We ran DFT (PBEsol) on MnFePd₃Ni₃ (space group P-4m2, #115) (remark: doubtful: it includes the strain energy of another functional's geometry) and found that its ΔH_f is -0.06 eV/atom.